Task: estimate the r²SCAN+rVV10 result for a surface Ru atom (bonded to 9 Ru, and to Hf of the adsorbate; level with the adsorbate-free surface's top heavy atom) beside intact adsorbed HfCp2Cl2 on uncovered (0001) face of ruthenium (coverage 0.99 per nm²) (remark: partly dissociated, with a bond stretched by over 18%).
Answer: substrate–adsorbate bond distance d(Ru–Hf) 2.58 angstrom